bare NiAl (110) substrate, Pt atom (in a molecule with no bond to the surface; bonded to 8 C) of intact adsorbed Pt(MeCp)Me3, 1.08 nm⁻² coverage by RPBE ΔSCF on r2SCAN+rVV10 geometries (remark: not checked against measurements; a charge-transfer final state, so the main line may lie higher; less sure for a transition metal in a compound) -> core-level Pt 4f7/2 binding-energy shift (relative to Pt bonded to 8 C in gaseous Pt(MeCp)Me3, after adding the adsorbate-free surface's work function) -0.78 eV
amorphous Al2O3 with 7.2 OH per nm², Pt atom (in a molecule with no bond to the surface; bonded to 8 C) of intact adsorbed Pt(MeCp)Me3, coverage 0.90 per nm² by PBEsol ΔSCF on r2SCAN+rVV10 geometries (remark: not checked against measurements; one small patch, and a learned potential made the glass; the surface is metastable, as it has a lower form; less sure for a transition metal in a compound) -> core-level Pt 4f7/2 binding-energy shift (relative to Pt bonded to 8 C in gaseous Pt(MeCp)Me3) -0.66 eV